Computed values

| Formula | Symmetry | System | Theory | Remark | Result |
|---|---|---|---|---|---|
| triclinic indium gallium aluminum antimonide (In₂GaAlSb₄) | P1 | - | DFT-r2SCAN | - | unit-cell edge length a 4.486 angstrom; b lattice parameter 7.770 angstrom; lattice parameter c 7.790 angstrom |
| hexagonal Au-Ag-Sn compound Au₂AgSn | P6̄m2 | (112̄0) face, thickness t = 8.3 Å | PBE+D3(BJ) | - | vacuum work function 4.34 eV |
| tetragonal zirconium tantalum carbide (ZrTaC₂) | P4/mmm | - | DFT-PBEsol | - | crystallographic density D_x 10.49 g/cm3; average nearest-neighbour interatomic distance 2.262 angstrom; avg. distance from Zr to its 6 NNs 2.272 angstrom; avg. distance from Ta to its 6 NNs 2.272 angstrom |
| rhombohedral Sn₄S₇Se | R3m | As substituting for S (site 2 of 3), 1 out of 14 | DFT (LDA) | doubtful: the moment doesn't fit the electron count, so bands are partly filled on this k-mesh | total spin moment m_s of the cell 0.561 Bohr magnetons; highest spin moment of any atom 0.113 Bohr magnetons |